DFT results

r²SCAN, from the Fermi surface gives Hf₂ZnAl₅ in Pbam a mean free-carrier plasma frequency ω_pl of 5.31 eV. DFT-HSE06 gives ordered Hf₀.₉₃₇₅Zr₀.₀₆₂₅O₂ in P1 a calculated band-gap energy of 5.63 eV.